DFT results

1. As$_{2}$Sb$_{2}$SeTe$_{5}$ (Pm): PBE+D3(BJ) shortest distance from As to its first shell of neighbours 2.586 Å, longest distance from As to its first shell of neighbours 3.066 Å